{"compound": "Au2Ag6Bi", "space_group": "Immm", "system": "+0.75% shear strain between [100] and [001]", "method": "r2SCAN", "strain energy [meV/atom]": 0.122, "shear component of the stress tensor [GPa]": 0.273}
{"compound": "Sc2GeO5", "space_group": "C2/c", "system": "+2% uniaxial strain along [010], other dimensions held", "method": "rigid-ion Morse (force field)", "strain energy [meV/atom]": 3.747, "uniaxial tensile stress (negative in compression) [GPa]": 4.625}
{"compound": "GeC", "space_group": "P63/mmc", "system": "-3.6% uniaxial strain along [0001]", "method": "r²SCAN+rVV10", "strain energy [meV/atom]": 2.466, "uniaxial tensile stress (negative in compression) [GPa]": -1.297}
{"compound": "NiAuSn8", "space_group": "C222", "system": "-2% biaxial strain in the (001) plane", "method": "PBEsol", "remark": "doubtful", "strain energy [meV/atom]": 9.140}
{"compound": "Co-Al compound Co3Al4", "space_group": "I4/mmm", "system": "+1.5% biaxial strain in the (001) plane", "method": "SevenNet-0 (machine-learned potential)", "strain energy [meV/atom]": 3.303, "avg. in-plane stress (+ = tension) [GPa]": 2.893}
{"compound": "C12H10Cl2ZnN2O4", "space_group": "P-1", "system": "+3% uniaxial strain along [100], other dimensions held", "method": "rVV10", "strain energy [meV/atom]": 0.896, "uniaxial tensile stress (negative in compression) [GPa]": 0.855}
{"compound": "Au-Ag-In-Sn compound Au2AgIn2Sn", "space_group": "R3m", "system": "-2.4% biaxial strain in the (0001) plane", "method": "PBEsol", "remark": "doubtful", "strain energy [meV/atom]": 6.998}
{"compound": "Ta-Co compound TaCo2", "space_group": "Fd-3m", "system": "-3% uniaxial strain along [111]", "method": "EAM (force field)", "strain energy [meV/atom]": 8.286, "uniaxial tensile stress (negative in compression) [GPa]": -6.822}
{"compound": "graphite (C)", "space_group": "P63/mmc", "system": "+4.5% shear strain between [11-20] and [0001]", "method": "optB88-vdW", "strain energy [meV/atom]": 0.254, "shear component of the stress tensor [GPa]": 0.206}
{"compound": "In8As3Sb5", "space_group": "C222", "system": "-2.4% uniaxial strain along [100]", "method": "r2SCAN", "remark": "doubtful", "strain energy [meV/atom]": 3.597}
{"compound": "TiCu5", "space_group": "F-43m", "system": "+1.5% uniaxial strain along [110], other dimensions held", "method": "PET-OMAD-S (machine-learned potential)", "strain energy [meV/atom]": 2.133, "uniaxial tensile stress (negative in compression) [GPa]": 3.596}
{"compound": "Na2NiCrF7", "space_group": "Imma", "system": "-1% biaxial strain in the (001) plane", "method": "SevenNet-l3i5+D3(BJ) (machine-learned potential)", "strain energy [meV/atom]": 1.128, "avg. in-plane stress (+ = tension) [GPa]": -1.449}